{"compound": "Ba4 Mn2 O7", "space_group": "Cmce, no. 64", "method": "r2SCAN+U", "nearest neighbours (Mn–O) [Å]": 1.89, "nearest neighbours (Ba–O) [Å]": 2.71}
{"compound": "Cr1 Pt1 Ti2", "space_group": "Fm-3m, no. 225", "method": "r2SCAN", "nearest neighbours (Ti–Cr) [Å]": 2.66, "nearest neighbours (Ti–Pt) [Å]": 2.66}
{"compound": "Ba3Mn2O5F2", "space_group": "I4/mmm", "method": "r2SCAN+U", "nearest neighbours (Mn–O) [Å]": 1.97, "nearest neighbours (Ba–O) [Å]": 2.67, "nearest neighbours (Ba–F) [Å]": 2.77}
{"compound": "Ba5 I5 Tl1", "space_group": "C2/m, no. 12", "method": "r2SCAN+rVV10", "nearest neighbours (Tl–Ba) [Å]": 3.33, "nearest neighbours (Ba–I) [Å]": 3.51}
{"compound": "Ba1 Rh1 Zn2", "space_group": "R-3m, no. 166", "method": "r2SCAN", "nearest neighbours (Rh–Zn) [Å]": 2.55, "nearest neighbours (Ba–Zn) [Å]": 3.30}
{"compound": "Ga2 La2 Rh5 Sn1", "space_group": "P4/mbm, no. 127", "method": "r2SCAN", "nearest neighbours (Rh–Ga) [Å]": 2.48, "nearest neighbours (Rh–Sn) [Å]": 2.86, "nearest neighbours (La–Ga) [Å]": 2.88}
{"compound": "Mo1 Ta1 W2", "space_group": "Pmmm, no. 47", "method": "r2SCAN", "nearest neighbours (Ta–Mo) [Å]": 2.76, "nearest neighbours (W–W) [Å]": 2.76}
{"compound": "Hf1 Mg1 Zn11", "space_group": "C2/m, no. 12", "method": "r2SCAN", "nearest neighbours (Zn–Zn) [Å]": 2.51, "nearest neighbours (Mg–Zn) [Å]": 2.59, "nearest neighbours (Hf–Zn) [Å]": 3.03}
{"compound": "Ce1 Li2 Se4 Y1", "space_group": "P2/m, no. 10", "method": "r2SCAN", "nearest neighbours (Li–Se) [Å]": 2.84, "nearest neighbours (Y–Se) [Å]": 2.87, "nearest neighbours (Ce–Se) [Å]": 2.95}
{"compound": "Mn2 Rb3 S4", "space_group": "C2/c, no. 15", "method": "r2SCAN+rVV10", "nearest neighbours (Mn–S) [Å]": 2.34, "nearest neighbours (Rb–S) [Å]": 3.20}
{"compound": "Ge1 K2 O4 Sr1", "space_group": "I-4, no. 82", "method": "r2SCAN", "nearest neighbours (Ge–O) [Å]": 1.77, "nearest neighbours (Sr–O) [Å]": 2.37, "nearest neighbours (K–O) [Å]": 2.60}
{"compound": "PdPaS3", "space_group": "P21/c", "method": "r2SCAN", "nearest neighbours (Pd–S) [Å]": 2.34, "nearest neighbours (Pa–S) [Å]": 2.62}
{"compound": "Pd1 S2 Sc6 Se3", "space_group": "C2/m, no. 12", "method": "r2SCAN", "nearest neighbours (Sc–S) [Å]": 2.59, "nearest neighbours (Pd–Sc) [Å]": 2.63, "nearest neighbours (Sc–Se) [Å]": 2.70}
{"compound": "H7 Mg2 Pu1", "space_group": "P41212, no. 92", "method": "r2SCAN", "nearest neighbours (Mg–H) [Å]": 1.92, "nearest neighbours (Pu–H) [Å]": 2.24}
{"compound": "NaPuAs2O7", "space_group": "P1", "method": "r2SCAN+U", "nearest neighbours (As–O) [Å]": 1.67, "nearest neighbours (Pu–O) [Å]": 1.81, "nearest neighbours (Na–O) [Å]": 2.29}
{"compound": "Nb1 Ru6 V3", "space_group": "P21/m, no. 11", "method": "r2SCAN", "nearest neighbours (V–Ru) [Å]": 2.42, "nearest neighbours (Nb–Ru) [Å]": 2.65, "nearest neighbours (Ru–Ru) [Å]": 2.65}
{"compound": "In1 Ni8 Sn2", "space_group": "Immm, no. 71", "method": "r2SCAN", "nearest neighbours (Ni–Sn) [Å]": 2.52, "nearest neighbours (Ni–Ni) [Å]": 2.53, "nearest neighbours (Ni–In) [Å]": 2.55}
{"compound": "Ca2 Ge1 Se4", "space_group": "P21, no. 4", "method": "r2SCAN+rVV10", "nearest neighbours (Ge–Se) [Å]": 2.34, "nearest neighbours (Ca–Se) [Å]": 2.98}
{"compound": "Cr1 Mn3 Pt12", "space_group": "P4/mmm, no. 123", "method": "r2SCAN", "nearest neighbours (Cr–Pt) [Å]": 2.74, "nearest neighbours (Pt–Pt) [Å]": 2.74, "nearest neighbours (Mn–Pt) [Å]": 2.76}
{"compound": "C22H12Br2N2O2", "space_group": "Pc, no. 7", "method": "r2SCAN+rVV10", "nearest neighbours (C–H) [Å]": 1.08, "nearest neighbours (O–N) [Å]": 1.21, "nearest neighbours (C–N) [Å]": 1.32, "nearest neighbours (C–C) [Å]": 1.36, "nearest neighbours (C–Br) [Å]": 1.88}
{"compound": "Ca2YWO6", "space_group": "P21/c", "method": "r2SCAN+U", "nearest neighbours (W–O) [Å]": 1.92, "nearest neighbours (Y–O) [Å]": 2.22, "nearest neighbours (Ca–O) [Å]": 2.31}
{"compound": "AuZr2O2", "space_group": "I4/mmm", "method": "r2SCAN", "nearest neighbours (Zr–O) [Å]": 2.16, "nearest neighbours (Au–Zr) [Å]": 3.08}
{"compound": "Fr1 Gd1 Se3 Zn1", "space_group": "Cmcm, no. 63", "method": "r2SCAN+rVV10", "nearest neighbours (Zn–Se) [Å]": 2.43, "nearest neighbours (Gd–Se) [Å]": 2.88, "nearest neighbours (Fr–Se) [Å]": 3.68}
{"compound": "K2U3WO12", "space_group": "P-1", "method": "r2SCAN+U", "nearest neighbours (W–O) [Å]": 1.91, "nearest neighbours (U–O) [Å]": 2.02, "nearest neighbours (K–O) [Å]": 2.83}
{"compound": "Au4 Sn12 Sr1", "space_group": "Im-3, no. 204", "method": "r2SCAN", "nearest neighbours (Au–Sn) [Å]": 2.75, "nearest neighbours (Sr–Sn) [Å]": 3.69}
{"compound": "HfTi2Sn", "space_group": "Cmcm", "method": "r2SCAN", "nearest neighbours (Hf–Ti) [Å]": 2.81, "nearest neighbours (Ti–Sn) [Å]": 2.91}
{"compound": "Au1 Ba8 Mg2", "space_group": "C2/m, no. 12", "method": "r2SCAN", "nearest neighbours (Ba–Au) [Å]": 3.33, "nearest neighbours (Ba–Mg) [Å]": 3.76}
{"compound": "Sb1 Se3 Y4", "space_group": "I4/mmm, no. 139", "method": "r2SCAN+rVV10", "nearest neighbours (Y–Se) [Å]": 2.87, "nearest neighbours (Y–Sb) [Å]": 2.93}
{"compound": "Ba2Pt2Ga", "space_group": "C2/c", "method": "r2SCAN", "nearest neighbours (Pt–Ga) [Å]": 2.62, "nearest neighbours (Ba–Pt) [Å]": 3.21}
{"compound": "Ga3 Mg3 Pt1 Si2", "space_group": "P-62m, no. 189", "method": "r2SCAN", "nearest neighbours (Ga–Si) [Å]": 2.54, "nearest neighbours (Pt–Ga) [Å]": 2.61, "nearest neighbours (Mg–Pt) [Å]": 2.69}
{"compound": "Ba1 Ge1 Pt3 Si1", "space_group": "Cmcm, no. 63", "method": "r2SCAN", "nearest neighbours (Pt–Si) [Å]": 2.31, "nearest neighbours (Pt–Ge) [Å]": 2.44, "nearest neighbours (Ba–Pt) [Å]": 3.03}
{"compound": "Al16 Rh3 Sc4", "space_group": "P4/mmm, no. 123", "method": "r2SCAN", "nearest neighbours (Rh–Al) [Å]": 2.38, "nearest neighbours (Al–Al) [Å]": 2.61, "nearest neighbours (Sc–Al) [Å]": 2.95}